Calculated properties

SF6 on F-terminated monoclinic ZrO2(-111), 18.0 F per nm², coverage 0.75 per nm², intact by r2SCAN+rVV10 (remark: the surface is metastable, as it has a lower form) → net Bader charge on the adsorbate 0.00 e, vacuum level shift on adsorption -0.24 eV
dicobalt hexacarbonyl tert-butylacetylene adsorbed on α-quartz SiO2(0001) with 9.7 geminal silanols per nm², coverage 0.70 per nm², intact by r2SCAN+rVV10 → net Bader charge on the adsorbate 0.00 e, vacuum level shift on adsorption 0.12 eV
B-precovered Mo(110) (23.2 B per nm²) with adsorbed BCl, 1.12 nm² cell by rev-vdW-DF2 → net Bader charge on the adsorbate 0.25 e, work function change on adsorption 0.06 eV, highest harmonic wavenumber of the adsorbate 753 cm-1
AsH3 adsorbed on bare rutile-phase TiO2(110), coverage 0.87 per nm², intact by r2SCAN+rVV10 → net Bader charge on the adsorbate 0.12 e, vacuum level shift on adsorption -0.60 eV
atomic O adsorbed on a free sheet of graphene, coverage 0.77 per nm² by r2SCAN+rVV10 → net Bader charge on the adsorbate -0.87 e, work function change on adsorption 0.34 eV, magnitude of the adsorbate's Hirshfeld spin moment 0.00 μB
CH3CNHC/Rh(111) adsorption system by rev-vdW-DF2 → net Bader charge on the adsorbate -0.18 e, work function change on adsorption (one adsorbate per 1.01 nm²) -1.15 eV, highest harmonic wavenumber of the adsorbate 3338 cm-1
SiHN(CH3)2 adsorbed on Si-terminated MnP-type RhSi(011) (axes b < a < c) by rev-vdW-DF2 → net Bader charge on the adsorbate 0.25 e, work function change on adsorption (one adsorbate per 1.58 nm²) -0.66 eV, highest harmonic wavenumber of the adsorbate 3014 cm-1
HBr adsorbed on the hydroxylated bixbyite In2O3 (111) surface (3.4 bridging OH nm⁻²), coverage 0.56 per nm², intact by r2SCAN+rVV10 (remark: at best metastable, as a reacted form is lower in r2SCAN+rVV10) → net Bader charge on the adsorbate -0.01 e, vacuum level shift on adsorption -0.09 eV